Simulation summary

According to r2SCAN+rVV10 with HSE06 band edges, chalcopyrite MgGeP₂(001) on top of hexagonal MoSe₂(0001) has a valence band step from MoSe₂ to MgGeP₂ of 0.00404 eV and a conduction band step from MoSe₂ to MgGeP₂ of 0.688 eV. According to r2SCAN+rVV10 with HSE06 band edges, hexagonal WS₂(0001) on top of cubic GaSb(111)A has a valence band step from GaSb to WS₂ of -1.07 eV and a conduction band step from GaSb to WS₂ of -0.179 eV. At the r2SCAN+rVV10 level, P42/mnm TaO2(100) on Pnma LaBO3(100), fit 3 shows a smallest cross-interface atomic separation of 2.06 Å and an interface dipole (ID) of 2.29 eV. According to r2SCAN+rVV10, cubic TiIr₃(100)/hexagonal NiSb(101̄0) has a work of interfacial separation of 3.00 J/m2, a smallest cross-interface atomic separation of 2.43 Å and a Φ(TiIr₃) − Φ(NiSb) of 0.365 eV. According to r2SCAN+rVV10, orthorhombic SrCO₃(101)/cubic ZrO₂(110) has a work of interfacial separation of 1.11 J/m2, a smallest cross-interface atomic separation of 2.23 Å and an interface dipole (ID) of -0.938 eV. At the r2SCAN+rVV10 level, Pt₃Sn(111) bonded to CaF₂(111) (fluorite structure) shows an interface distance d_int of 2.55 Å. According to r2SCAN+rVV10, cubic YIr₂(111)/cubic TbHg(111) has a work of interfacial separation of 4.35 J/m2, a smallest cross-interface atomic separation of 2.80 Å and a Φ(YIr₂) − Φ(TbHg) of 0.789 eV. According to r2SCAN+rVV10, Fe(110) on Na2O(110) (antifluorite structure) has an interface distance d_int of 2.44 Å.